Relaxed structures from a DFT study of these cases:
- a 2-atom W cluster on bare hexagonal La2O3(0001)
- a single W adatom on bare hexagonal La2O3(0001)
- a 3-atom W cluster on bare hexagonal La2O3(0001)
- a 4-atom W cluster on bare hexagonal La2O3(0001)
- a 5-atom W cluster on bare hexagonal La2O3(0001)
- a 6-atom W cluster on bare hexagonal La2O3(0001)

They can include metastable forms and reference structures, such as a clean host or a free molecule. Learned potentials proposed many of the starting structures, and made any amorphous part.

A slab (La36O54W4, net moment 2 μB), relaxed in PBEsol with the first 45 atoms held:
94
Lattice="11.7859 0 0 -5.893 10.2069 0 0 0 28.8" pbc="T T F"
O 1.963 1.133 2
O 5.892 1.133 2
O 9.821 1.133 2
O -0.001 4.536 2
O 3.928 4.536 2
O 7.856 4.536 2
O -1.965 7.938 2
O 1.963 7.938 2
O 5.892 7.938 2
La -0.001 2.267 2.603
La 3.928 2.267 2.603
La 7.856 2.267 2.603
La -1.965 5.67 2.603
La 1.963 5.67 2.603
La 5.892 5.67 2.603
La -3.93 9.072 2.603
La -0.001 9.072 2.603
La 3.928 9.072 2.603
O 3.928 -0.001 4.106
O 7.856 -0.001 4.106
O 11.785 -0.001 4.106
O 1.963 3.401 4.106
O 5.892 3.401 4.106
O 9.821 3.401 4.106
O -0.001 6.804 4.106
O 3.928 6.804 4.106
O 7.856 6.804 4.106
La 1.963 1.133 5.585
La 5.892 1.133 5.585
La 9.821 1.133 5.585
La -0.001 4.536 5.585
La 3.928 4.536 5.585
La 7.856 4.536 5.585
La -1.965 7.938 5.585
La 1.963 7.938 5.585
La 5.892 7.938 5.585
O -0.001 2.267 6.241
O 3.928 2.267 6.241
O 7.856 2.267 6.241
O -1.965 5.67 6.241
O 1.963 5.67 6.241
O 5.892 5.67 6.241
O -3.93 9.072 6.241
O -0.001 9.072 6.241
O 3.928 9.072 6.241
O 1.943 1.122 7.961
O 5.913 1.116 7.984
O 9.839 1.156 8.013
O 0.03 4.518 7.995
O 7.821 4.515 8.035
O 3.923 4.564 7.983
O 1.913 7.909 8.006
O 5.921 7.942 8.014
O -1.965 7.973 7.995
La 7.858 2.215 8.626
La 3.921 2.264 8.642
La -1.938 5.686 8.64
La 5.847 5.697 8.627
La 0.033 2.272 8.651
La 1.974 5.666 8.679
La -3.908 9.1 8.651
La 0.003 9.084 8.679
La 3.893 9.053 8.655
O 3.889 6.871 10
O 2.001 10.137 9.998
O 0.021 0.013 10.149
O 3.87 0.203 10.137
O 2.111 3.251 10.137
O -0.235 6.668 10.148
O 5.751 3.322 10.212
O -1.905 3.481 10.202
O -3.829 6.815 10.202
La 7.769 4.485 11.315
La 5.817 1.095 11.627
La 9.965 1.124 11.58
La 3.858 4.491 11.628
La 2.012 7.966 11.6
La 5.954 8.068 11.577
La 2.025 1.169 11.651
La -0.095 4.545 11.713
La -2.006 7.85 11.714
O 1.917 5.69 12.021
O -0.008 9.021 12.02
O 0.063 2.268 12.185
O -3.899 9.126 12.184
O 3.966 9.095 12.155
O 7.9 1.967 12.254
O 5.655 5.859 12.258
O 3.922 2.264 12.659
O -1.829 5.748 12.726
W 8.499 4.904 13.932
W 7.492 2.729 14.04
W 6.112 5.121 14.042
W 5.144 2.969 14.187

A slab (La36O54W4, net moment 2 μB), relaxed in rev-vdW-DF2 with the first 45 atoms held:
94
Lattice="11.7859 0 0 -5.893 10.2069 0 0 0 28.8" pbc="T T F"
O 1.963 1.133 2
O 5.892 1.133 2
O 9.821 1.133 2
O -0.001 4.536 2
O 3.928 4.536 2
O 7.856 4.536 2
O -1.965 7.938 2
O 1.963 7.938 2
O 5.892 7.938 2
La -0.001 2.267 2.603
La 3.928 2.267 2.603
La 7.856 2.267 2.603
La -1.965 5.67 2.603
La 1.963 5.67 2.603
La 5.892 5.67 2.603
La -3.93 9.072 2.603
La -0.001 9.072 2.603
La 3.928 9.072 2.603
O 3.928 -0.001 4.106
O 7.856 -0.001 4.106
O 11.785 -0.001 4.106
O 1.963 3.401 4.106
O 5.892 3.401 4.106
O 9.821 3.401 4.106
O -0.001 6.804 4.106
O 3.928 6.804 4.106
O 7.856 6.804 4.106
La 1.963 1.133 5.585
La 5.892 1.133 5.585
La 9.821 1.133 5.585
La -0.001 4.536 5.585
La 3.928 4.536 5.585
La 7.856 4.536 5.585
La -1.965 7.938 5.585
La 1.963 7.938 5.585
La 5.892 7.938 5.585
O -0.001 2.267 6.241
O 3.928 2.267 6.241
O 7.856 2.267 6.241
O -1.965 5.67 6.241
O 1.963 5.67 6.241
O 5.892 5.67 6.241
O -3.93 9.072 6.241
O -0.001 9.072 6.241
O 3.928 9.072 6.241
O 1.948 1.124 7.999
O 5.91 1.118 8.022
O 9.836 1.151 8.045
O 0.023 4.522 8.029
O 3.924 4.559 8.021
O 1.922 7.914 8.035
O 5.916 7.942 8.046
O -1.964 7.966 8.029
O 7.827 4.519 8.075
La 7.859 2.222 8.674
La 0.029 2.273 8.697
La 3.92 2.264 8.688
La -1.938 5.686 8.687
La 1.97 5.668 8.723
La 5.853 5.694 8.674
La -3.91 9.095 8.697
La 0.002 9.079 8.723
La 3.897 9.055 8.698
O 3.896 6.863 10.096
O 1.998 10.147 10.094
O 0.023 0.014 10.22
O 3.878 0.167 10.211
O 2.084 3.276 10.211
O -0.189 6.694 10.211
O 5.756 3.324 10.288
O -1.905 3.463 10.27
O -3.845 6.824 10.27
La 7.779 4.49 11.446
La 5.824 1.096 11.727
La 9.955 1.123 11.688
La 3.862 4.496 11.728
La 2.006 7.963 11.722
La 5.948 8.059 11.686
La 2.017 1.164 11.757
La -0.079 4.54 11.817
La -2.001 7.867 11.817
O 1.922 5.687 12.191
O -0.008 9.027 12.19
O 0.061 2.265 12.33
O -3.902 9.127 12.329
O 3.964 9.093 12.298
O 7.901 1.986 12.381
O 5.671 5.851 12.384
O 3.915 2.26 12.764
O -1.845 5.739 12.809
W 8.5 4.905 14.091
W 7.494 2.723 14.197
W 6.107 5.127 14.199
W 5.133 2.963 14.328

A slab (La36O54W4), relaxed in PBEsol with the first 45 atoms held:
94
Lattice="11.7859 0 0 -5.893 10.2069 0 0 0 28.8" pbc="T T F"
O 1.963 1.133 2
O 5.892 1.133 2
O 9.821 1.133 2
O -0.001 4.536 2
O 3.928 4.536 2
O 7.856 4.536 2
O -1.965 7.938 2
O 1.963 7.938 2
O 5.892 7.938 2
La -0.001 2.267 2.603
La 3.928 2.267 2.603
La 7.856 2.267 2.603
La -1.965 5.67 2.603
La 1.963 5.67 2.603
La 5.892 5.67 2.603
La -3.93 9.072 2.603
La -0.001 9.072 2.603
La 3.928 9.072 2.603
O 3.928 -0.001 4.106
O 7.856 -0.001 4.106
O 11.785 -0.001 4.106
O 1.963 3.401 4.106
O 5.892 3.401 4.106
O 9.821 3.401 4.106
O -0.001 6.804 4.106
O 3.928 6.804 4.106
O 7.856 6.804 4.106
La 1.963 1.133 5.585
La 5.892 1.133 5.585
La 9.821 1.133 5.585
La -0.001 4.536 5.585
La 3.928 4.536 5.585
La 7.856 4.536 5.585
La -1.965 7.938 5.585
La 1.963 7.938 5.585
La 5.892 7.938 5.585
O -0.001 2.267 6.241
O 3.928 2.267 6.241
O 7.856 2.267 6.241
O -1.965 5.67 6.241
O 1.963 5.67 6.241
O 5.892 5.67 6.241
O -3.93 9.072 6.241
O -0.001 9.072 6.241
O 3.928 9.072 6.241
O 1.964 1.143 7.979
O 5.874 1.144 8.015
O 9.837 1.143 8.015
O 0.006 4.532 7.978
O 3.919 4.531 7.977
O 7.857 4.533 8.001
O -1.964 7.938 8
O 1.964 7.918 8.011
O 5.889 7.94 7.999
La 0.01 2.275 8.636
La 3.917 2.275 8.636
La -1.954 5.664 8.642
La 1.964 5.657 8.636
La 5.882 5.664 8.643
La -3.93 9.082 8.642
La 7.857 2.248 8.667
La 0.017 9.08 8.666
La 3.911 9.08 8.666
O 1.96 10.199 9.928
O 0.101 0.013 10.138
O 3.828 0.01 10.138
O 1.96 3.406 10.105
O -1.901 3.479 10.132
O 5.83 3.486 10.134
O -0.035 6.715 10.134
O 3.966 6.709 10.134
O 7.849 6.812 10.255
La 1.962 1.189 11.57
La 5.849 1.155 11.568
La 9.863 1.157 11.569
La 0.049 4.508 11.57
La 3.878 4.51 11.57
La 7.853 4.48 11.578
La 1.961 7.894 11.571
La -1.92 7.97 11.58
La 5.846 7.966 11.578
O 7.856 2.216 11.949
O 0.041 9.098 11.966
O 3.885 9.098 11.959
O 0.009 2.275 12.158
O 3.917 2.274 12.152
O 1.962 5.659 12.158
O -1.843 5.599 12.464
O 5.764 5.595 12.475
O -3.929 9.229 12.491
W -2.689 6.078 14.201
W 6.629 6.081 14.2
W -3.925 8.204 14.194
W 7.87 6.769 16.208

A slab (La36O54W4, net moment 2 μB), relaxed in rev-vdW-DF2 with the first 45 atoms held:
94
Lattice="11.7859 0 0 -5.893 10.2069 0 0 0 28.8" pbc="T T F"
O 1.963 1.133 2
O 5.892 1.133 2
O 9.821 1.133 2
O -0.001 4.536 2
O 3.928 4.536 2
O 7.856 4.536 2
O -1.965 7.938 2
O 1.963 7.938 2
O 5.892 7.938 2
La -0.001 2.267 2.603
La 3.928 2.267 2.603
La 7.856 2.267 2.603
La -1.965 5.67 2.603
La 1.963 5.67 2.603
La 5.892 5.67 2.603
La -3.93 9.072 2.603
La -0.001 9.072 2.603
La 3.928 9.072 2.603
O 3.928 -0.001 4.106
O 7.856 -0.001 4.106
O 11.785 -0.001 4.106
O 1.963 3.401 4.106
O 5.892 3.401 4.106
O 9.821 3.401 4.106
O -0.001 6.804 4.106
O 3.928 6.804 4.106
O 7.856 6.804 4.106
La 1.963 1.133 5.585
La 5.892 1.133 5.585
La 9.821 1.133 5.585
La -0.001 4.536 5.585
La 3.928 4.536 5.585
La 7.856 4.536 5.585
La -1.965 7.938 5.585
La 1.963 7.938 5.585
La 5.892 7.938 5.585
O -0.001 2.267 6.241
O 3.928 2.267 6.241
O 7.856 2.267 6.241
O -1.965 5.67 6.241
O 1.963 5.67 6.241
O 5.892 5.67 6.241
O -3.93 9.072 6.241
O -0.001 9.072 6.241
O 3.928 9.072 6.241
O 1.969 1.144 8.011
O 5.873 1.144 8.036
O 9.831 1.133 8.049
O 0.004 4.533 8.019
O 3.922 4.526 8.01
O 7.862 4.54 8.041
O -1.966 7.93 8.04
O 1.969 7.93 8.049
O 5.885 7.941 8.036
La 0.008 2.267 8.684
La 3.92 2.272 8.681
La 7.853 2.252 8.705
La -1.951 5.662 8.691
La 1.968 5.662 8.684
La 5.878 5.664 8.686
La -3.932 9.086 8.686
La 0.01 9.082 8.706
La 3.918 9.078 8.72
O 7.811 0.026 10.051
O 0.11 0.032 10.194
O -1.924 3.44 10.214
O 1.957 3.407 10.19
O 5.859 3.476 10.206
O -0.013 6.748 10.213
O 3.951 6.691 10.194
O -2.046 10.195 10.206
O -3.929 6.803 10.334
La 5.874 1.145 11.693
La 1.966 1.178 11.682
La 9.846 1.176 11.699
La 0.067 4.496 11.7
La 3.889 4.51 11.682
La 7.842 4.5 11.7
La 1.94 7.893 11.698
La -1.939 7.969 11.703
La 5.852 7.961 11.692
O 3.885 9.097 12.089
O 7.852 2.24 12.183
O 0.022 9.09 12.185
O 0.011 2.265 12.313
O 3.927 2.267 12.282
O 1.971 5.66 12.314
O -1.841 5.599 12.525
O 5.773 5.592 12.59
O -3.922 9.215 12.597
W -2.582 6.024 14.357
W 6.642 6.144 14.352
W -3.97 8.175 14.352
W -3.731 6.678 16.366

A slab (La36O54W5), relaxed in r2SCAN+rVV10 with the first 45 atoms held:
95
Lattice="11.7859 0 0 -5.893 10.2069 0 0 0 28.8" pbc="T T F"
O 1.963 1.133 2
O 5.892 1.133 2
O 9.821 1.133 2
O -0.001 4.536 2
O 3.928 4.536 2
O 7.856 4.536 2
O -1.965 7.938 2
O 1.963 7.938 2
O 5.892 7.938 2
La -0.001 2.267 2.603
La 3.928 2.267 2.603
La 7.856 2.267 2.603
La -1.965 5.67 2.603
La 1.963 5.67 2.603
La 5.892 5.67 2.603
La -3.93 9.072 2.603
La -0.001 9.072 2.603
La 3.928 9.072 2.603
O 3.928 -0.001 4.106
O 7.856 -0.001 4.106
O 11.785 -0.001 4.106
O 1.963 3.401 4.106
O 5.892 3.401 4.106
O 9.821 3.401 4.106
O -0.001 6.804 4.106
O 3.928 6.804 4.106
O 7.856 6.804 4.106
La 1.963 1.133 5.585
La 5.892 1.133 5.585
La 9.821 1.133 5.585
La -0.001 4.536 5.585
La 3.928 4.536 5.585
La 7.856 4.536 5.585
La -1.965 7.938 5.585
La 1.963 7.938 5.585
La 5.892 7.938 5.585
O -0.001 2.267 6.241
O 3.928 2.267 6.241
O 7.856 2.267 6.241
O -1.965 5.67 6.241
O 1.963 5.67 6.241
O 5.892 5.67 6.241
O -3.93 9.072 6.241
O -0.001 9.072 6.241
O 3.928 9.072 6.241
O 9.779 1.157 7.94
O 5.955 1.166 8.007
O 7.86 4.465 8.006
O -0.012 4.552 8.016
O 3.9 4.552 7.961
O 1.944 7.939 8.014
O 1.979 1.126 8.159
O -1.962 7.936 8.17
O 5.906 7.929 8.157
La 7.904 2.24 8.748
La -0.079 2.279 8.65
La 4.006 2.319 8.684
La -1.989 5.601 8.741
La 5.887 5.578 8.684
La 1.963 5.671 8.692
La -3.913 9.061 8.705
La 0.048 9.127 8.742
La 3.879 9.132 8.651
O -1.824 3.312 10.104
O 2.107 10.124 10.105
O 11.456 0.188 10.155
O 4.24 0.393 10.231
O 7.674 6.34 10.227
O 2.022 3.53 10.309
O 0.106 6.745 10.256
O 3.846 6.695 10.306
O 5.585 3.585 10.372
O -3.833 9.018 11.203
La 1.974 1.244 11.303
La 5.801 7.878 11.304
La 9.814 1.139 11.723
La 0.064 4.564 11.728
La 1.971 7.87 11.728
La -1.833 7.861 11.775
La 5.751 1.119 11.91
La 3.878 4.565 11.947
La 7.796 4.663 11.905
O 7.8 2.299 12.123
O -1.909 5.598 12.223
O 0.088 9.057 12.229
O 1.944 5.682 12.463
O -0.021 2.369 12.622
O 3.831 9.04 12.622
O 3.743 2.249 12.848
O 5.818 5.84 12.847
W -4.178 9.218 13.295
W 0.579 1.197 14.107
W 5.146 9.107 14.108
W 2.897 0.98 14.227
W 6.494 7.208 14.226

A slab (La36O54W5), relaxed in r2SCAN+rVV10 with the first 45 atoms held:
95
Lattice="11.7859 0 0 -5.893 10.2069 0 0 0 28.8" pbc="T T F"
O 1.963 1.133 2
O 5.892 1.133 2
O 9.821 1.133 2
O -0.001 4.536 2
O 3.928 4.536 2
O 7.856 4.536 2
O -1.965 7.938 2
O 1.963 7.938 2
O 5.892 7.938 2
La -0.001 2.267 2.603
La 3.928 2.267 2.603
La 7.856 2.267 2.603
La -1.965 5.67 2.603
La 1.963 5.67 2.603
La 5.892 5.67 2.603
La -3.93 9.072 2.603
La -0.001 9.072 2.603
La 3.928 9.072 2.603
O 3.928 -0.001 4.106
O 7.856 -0.001 4.106
O 11.785 -0.001 4.106
O 1.963 3.401 4.106
O 5.892 3.401 4.106
O 9.821 3.401 4.106
O -0.001 6.804 4.106
O 3.928 6.804 4.106
O 7.856 6.804 4.106
La 1.963 1.133 5.585
La 5.892 1.133 5.585
La 9.821 1.133 5.585
La -0.001 4.536 5.585
La 3.928 4.536 5.585
La 7.856 4.536 5.585
La -1.965 7.938 5.585
La 1.963 7.938 5.585
La 5.892 7.938 5.585
O -0.001 2.267 6.241
O 3.928 2.267 6.241
O 7.856 2.267 6.241
O -1.965 5.67 6.241
O 1.963 5.67 6.241
O 5.892 5.67 6.241
O -3.93 9.072 6.241
O -0.001 9.072 6.241
O 3.928 9.072 6.241
O 5.905 1.142 8.044
O 9.818 1.145 8.011
O -0.007 4.532 8.004
O 3.924 4.539 8.024
O 7.863 4.528 8.008
O 1.963 7.935 8.024
O 5.896 7.941 8.025
O 1.949 1.139 8.053
O -1.968 7.924 8.052
La -0.01 2.276 8.679
La 3.932 2.261 8.708
La 7.863 2.27 8.678
La -1.962 5.655 8.677
La 1.95 5.661 8.673
La 5.905 5.662 8.674
La -3.923 9.074 8.711
La -0.004 9.077 8.707
La 3.929 9.085 8.673
O 3.936 0.002 10.054
O -1.962 3.408 10.142
O 11.685 -0.001 10.183
O 1.929 3.484 10.182
O 5.909 3.487 10.173
O 0.05 6.731 10.181
O 7.808 6.715 10.181
O 2.047 10.179 10.174
O 3.952 6.819 10.307
La 9.828 1.189 11.634
La 7.91 4.516 11.635
La 1.935 1.147 11.659
La 5.909 1.144 11.673
La -0.024 4.525 11.678
La 3.917 4.502 11.671
La -1.967 7.908 11.656
La 1.929 7.947 11.672
La 5.909 7.949 11.68
O 3.921 2.235 12.115
O -3.909 9.082 12.099
O -0.03 9.081 12.116
O 0.003 2.267 12.244
O 7.858 2.267 12.21
O -1.962 5.674 12.253
O 1.822 5.588 12.543
O 6.071 5.559 12.608
O 3.921 9.281 12.609
W 5.215 6.091 14.322
W 2.837 6.173 14.292
W 3.953 8.273 14.323
W 5.42 7.665 16.241
W 3.507 6.561 16.613

A slab (La36O54W5), relaxed in r2SCAN+rVV10 with the first 45 atoms held:
95
Lattice="11.7859 0 0 -5.893 10.2069 0 0 0 28.8" pbc="T T F"
O 1.963 1.133 2
O 5.892 1.133 2
O 9.821 1.133 2
O -0.001 4.536 2
O 3.928 4.536 2
O 7.856 4.536 2
O -1.965 7.938 2
O 1.963 7.938 2
O 5.892 7.938 2
La -0.001 2.267 2.603
La 3.928 2.267 2.603
La 7.856 2.267 2.603
La -1.965 5.67 2.603
La 1.963 5.67 2.603
La 5.892 5.67 2.603
La -3.93 9.072 2.603
La -0.001 9.072 2.603
La 3.928 9.072 2.603
O 3.928 -0.001 4.106
O 7.856 -0.001 4.106
O 11.785 -0.001 4.106
O 1.963 3.401 4.106
O 5.892 3.401 4.106
O 9.821 3.401 4.106
O -0.001 6.804 4.106
O 3.928 6.804 4.106
O 7.856 6.804 4.106
La 1.963 1.133 5.585
La 5.892 1.133 5.585
La 9.821 1.133 5.585
La -0.001 4.536 5.585
La 3.928 4.536 5.585
La 7.856 4.536 5.585
La -1.965 7.938 5.585
La 1.963 7.938 5.585
La 5.892 7.938 5.585
O -0.001 2.267 6.241
O 3.928 2.267 6.241
O 7.856 2.267 6.241
O -1.965 5.67 6.241
O 1.963 5.67 6.241
O 5.892 5.67 6.241
O -3.93 9.072 6.241
O -0.001 9.072 6.241
O 3.928 9.072 6.241
O 9.821 1.084 7.976
O 1.973 1.166 8.036
O 5.883 1.166 8.036
O 3.928 4.552 7.966
O 2.025 7.933 7.975
O 5.831 7.933 7.974
O 0.005 4.542 8.117
O 7.85 4.542 8.116
O -1.965 7.913 8.194
La -0.049 2.208 8.703
La 7.903 2.208 8.701
La 3.927 2.32 8.684
La -1.966 5.608 8.707
La 2.011 5.697 8.704
La 5.844 5.697 8.704
La -4.053 9.092 8.659
La 0.121 9.092 8.66
La 3.927 9.087 8.747
O 9.819 3.132 10.047
O -5.867 10.181 10.054
O 1.934 10.182 10.056
O 0.31 7.014 10.21
O 7.545 7.015 10.21
O 3.926 0.168 10.28
O 2.175 3.529 10.336
O 5.679 3.528 10.334
O 3.927 6.549 10.355
La -1.967 8.063 11.191
O -1.966 5.628 11.421
La 0.081 4.43 11.533
La 7.773 4.429 11.533
La 9.819 1.12 11.723
La 2.051 1.225 11.719
La 5.804 1.225 11.718
La 3.927 4.562 11.89
La 1.915 7.877 11.869
La 5.938 7.876 11.869
O 0.046 2.204 12.099
O 7.807 2.204 12.102
O 3.926 9.049 12.158
O 3.927 2.322 12.495
O -3.936 9.211 12.53
O -0.001 9.211 12.53
O 1.814 5.64 12.816
O 6.039 5.638 12.815
W -1.967 5.996 13.45
W -3.3 8.112 14.053
W -0.635 8.113 14.054
W 0.375 6.021 14.289
W 7.477 6.02 14.289

A slab (La36O54W5), relaxed in r2SCAN+rVV10 with the first 45 atoms held:
95
Lattice="11.7859 0 0 -5.893 10.2069 0 0 0 28.8" pbc="T T F"
O 1.963 1.133 2
O 5.892 1.133 2
O 9.821 1.133 2
O -0.001 4.536 2
O 3.928 4.536 2
O 7.856 4.536 2
O -1.965 7.938 2
O 1.963 7.938 2
O 5.892 7.938 2
La -0.001 2.267 2.603
La 3.928 2.267 2.603
La 7.856 2.267 2.603
La -1.965 5.67 2.603
La 1.963 5.67 2.603
La 5.892 5.67 2.603
La -3.93 9.072 2.603
La -0.001 9.072 2.603
La 3.928 9.072 2.603
O 3.928 -0.001 4.106
O 7.856 -0.001 4.106
O 11.785 -0.001 4.106
O 1.963 3.401 4.106
O 5.892 3.401 4.106
O 9.821 3.401 4.106
O -0.001 6.804 4.106
O 3.928 6.804 4.106
O 7.856 6.804 4.106
La 1.963 1.133 5.585
La 5.892 1.133 5.585
La 9.821 1.133 5.585
La -0.001 4.536 5.585
La 3.928 4.536 5.585
La 7.856 4.536 5.585
La -1.965 7.938 5.585
La 1.963 7.938 5.585
La 5.892 7.938 5.585
O -0.001 2.267 6.241
O 3.928 2.267 6.241
O 7.856 2.267 6.241
O -1.965 5.67 6.241
O 1.963 5.67 6.241
O 5.892 5.67 6.241
O -3.93 9.072 6.241
O -0.001 9.072 6.241
O 3.928 9.072 6.241
O 1.951 1.142 8.047
O 5.903 1.141 8.047
O 9.821 1.14 8.004
O -0.012 4.532 8.008
O 3.928 4.532 8.025
O 7.867 4.532 8.006
O 1.966 7.94 8.028
O 5.888 7.939 8.028
O -1.965 7.921 8.051
La -0.011 2.271 8.677
La 3.928 2.259 8.707
La 7.87 2.271 8.676
La -1.964 5.656 8.675
La 1.953 5.661 8.673
La 5.905 5.661 8.673
La -3.922 9.078 8.706
La -0.007 9.078 8.706
La 3.929 9.089 8.672
O 3.927 0 10.046
O 9.818 3.398 10.142
O 1.916 3.482 10.182
O 5.942 3.483 10.183
O 0.07 6.732 10.184
O 7.786 6.734 10.184
O 2.047 10.205 10.177
O 5.81 10.201 10.177
O 3.926 6.773 10.306
La -0.045 4.505 11.642
La 7.899 4.504 11.642
La 1.937 1.154 11.66
La 5.918 1.154 11.659
La 9.819 1.169 11.669
La 3.927 4.513 11.685
La -1.966 7.913 11.668
La 1.94 7.96 11.669
La 5.915 7.961 11.669
O 3.929 2.242 12.112
O -3.905 9.091 12.107
O -0.024 9.091 12.103
O -1.965 5.67 12.217
O 0.001 2.265 12.25
O 7.855 2.265 12.253
O 3.928 9.241 12.531
O 1.789 5.567 12.605
O 6.067 5.567 12.605
W 2.674 6.059 14.323
W 5.183 6.059 14.323
W 3.927 8.089 14.288
W 3.927 5.107 16.252
W 3.928 7.319 16.61

A slab (La36O54W5), relaxed in r2SCAN+rVV10 with the first 45 atoms held:
95
Lattice="11.7859 0 0 -5.893 10.2069 0 0 0 28.8" pbc="T T F"
O 1.963 1.133 2
O 5.892 1.133 2
O 9.821 1.133 2
O -0.001 4.536 2
O 3.928 4.536 2
O 7.856 4.536 2
O -1.965 7.938 2
O 1.963 7.938 2
O 5.892 7.938 2
La -0.001 2.267 2.603
La 3.928 2.267 2.603
La 7.856 2.267 2.603
La -1.965 5.67 2.603
La 1.963 5.67 2.603
La 5.892 5.67 2.603
La -3.93 9.072 2.603
La -0.001 9.072 2.603
La 3.928 9.072 2.603
O 3.928 -0.001 4.106
O 7.856 -0.001 4.106
O 11.785 -0.001 4.106
O 1.963 3.401 4.106
O 5.892 3.401 4.106
O 9.821 3.401 4.106
O -0.001 6.804 4.106
O 3.928 6.804 4.106
O 7.856 6.804 4.106
La 1.963 1.133 5.585
La 5.892 1.133 5.585
La 9.821 1.133 5.585
La -0.001 4.536 5.585
La 3.928 4.536 5.585
La 7.856 4.536 5.585
La -1.965 7.938 5.585
La 1.963 7.938 5.585
La 5.892 7.938 5.585
O -0.001 2.267 6.241
O 3.928 2.267 6.241
O 7.856 2.267 6.241
O -1.965 5.67 6.241
O 1.963 5.67 6.241
O 5.892 5.67 6.241
O -3.93 9.072 6.241
O -0.001 9.072 6.241
O 3.928 9.072 6.241
O 5.912 1.146 7.973
O 9.819 1.097 7.953
O 3.923 4.488 8.015
O 7.861 4.539 8.02
O 1.991 7.977 8
O 5.852 7.974 8.044
O 2.002 1.094 8.079
O -0.034 4.568 8.15
O -1.965 7.947 8.137
La -0.019 2.198 8.632
La 3.969 2.233 8.702
La 7.882 2.248 8.673
La -2.063 5.696 8.693
La 2.021 5.723 8.666
La 5.862 5.685 8.691
La 0.044 9.126 8.713
La 3.915 9.096 8.713
La -3.974 9.034 8.784
O 7.602 6.715 10.021
O 11.661 0.159 10.121
O 4.238 0.118 10.225
O 7.868 0.216 10.217
O 9.853 3.165 10.153
O 3.796 6.62 10.214
O 6.025 3.341 10.271
O 2.001 3.39 10.28
O 0.308 6.944 10.297
La -0.052 4.485 11.188
La 7.723 4.563 11.62
La 9.876 1.019 11.673
La 2.046 1.188 11.721
O -2.012 5.775 11.678
La -1.761 8.108 11.685
O -3.833 9.075 11.697
La 5.975 1.18 11.798
La 3.907 4.513 11.809
La 5.949 7.932 11.784
La 1.948 7.822 11.896
O 3.925 8.961 12.134
O 5.851 5.681 12.303
O 4 2.272 12.366
O 0.131 9.169 12.419
O 7.891 2.358 12.842
O 2.142 5.647 12.915
O 0.288 0.966 13.185
W -1.636 5.354 13.729
W -0.284 2.689 13.804
W 9.179 3.096 14.235
W 0.727 4.891 14.163
W -1.228 4.484 15.88

A slab (La36O54W5), relaxed in PBEsol with the first 45 atoms held:
95
Lattice="11.7859 0 0 -5.893 10.2069 0 0 0 28.8" pbc="T T F"
O 1.963 1.133 2
O 5.892 1.133 2
O 9.821 1.133 2
O -0.001 4.536 2
O 3.928 4.536 2
O 7.856 4.536 2
O -1.965 7.938 2
O 1.963 7.938 2
O 5.892 7.938 2
La -0.001 2.267 2.603
La 3.928 2.267 2.603
La 7.856 2.267 2.603
La -1.965 5.67 2.603
La 1.963 5.67 2.603
La 5.892 5.67 2.603
La -3.93 9.072 2.603
La -0.001 9.072 2.603
La 3.928 9.072 2.603
O 3.928 -0.001 4.106
O 7.856 -0.001 4.106
O 11.785 -0.001 4.106
O 1.963 3.401 4.106
O 5.892 3.401 4.106
O 9.821 3.401 4.106
O -0.001 6.804 4.106
O 3.928 6.804 4.106
O 7.856 6.804 4.106
La 1.963 1.133 5.585
La 5.892 1.133 5.585
La 9.821 1.133 5.585
La -0.001 4.536 5.585
La 3.928 4.536 5.585
La 7.856 4.536 5.585
La -1.965 7.938 5.585
La 1.963 7.938 5.585
La 5.892 7.938 5.585
O -0.001 2.267 6.241
O 3.928 2.267 6.241
O 7.856 2.267 6.241
O -1.965 5.67 6.241
O 1.963 5.67 6.241
O 5.892 5.67 6.241
O -3.93 9.072 6.241
O -0.001 9.072 6.241
O 3.928 9.072 6.241
O 9.82 1.087 7.946
O 3.928 4.55 7.939
O 2.026 7.931 7.945
O 5.83 7.931 7.945
O 1.975 1.167 8.01
O 5.88 1.166 8.01
O 0.008 4.542 8.087
O 7.848 4.542 8.087
O -1.965 7.914 8.162
La 3.928 2.321 8.648
La -4.059 9.09 8.627
La 0.128 9.09 8.627
La -0.051 2.205 8.665
La 7.906 2.206 8.664
La -1.965 5.604 8.67
La 2.013 5.699 8.667
La 5.842 5.699 8.667
La 3.928 9.091 8.704
O 9.82 3.126 9.986
O -5.873 10.185 9.975
O 1.942 10.186 9.977
O 3.927 0.174 10.246
O 0.321 7.021 10.158
O 7.536 7.022 10.158
O 2.186 3.534 10.297
O 5.671 3.534 10.297
O 3.928 6.522 10.303
La -1.966 8.068 11.116
O -1.965 5.61 11.335
La 0.093 4.42 11.455
La 7.763 4.42 11.455
La 9.82 1.115 11.624
La 2.058 1.226 11.643
La 5.799 1.226 11.642
La 3.928 4.554 11.811
La 1.917 7.87 11.795
La 5.939 7.869 11.795
O 0.046 2.2 12.005
O 7.81 2.2 12.007
O 3.928 9.05 12.054
O 3.928 2.314 12.414
O -3.951 9.22 12.455
O 0.02 9.22 12.454
O 1.815 5.644 12.738
O 6.041 5.644 12.738
W -1.965 5.989 13.337
W -3.305 8.093 13.942
W -0.625 8.093 13.942
W 0.381 6.003 14.179
W 7.475 6.003 14.179
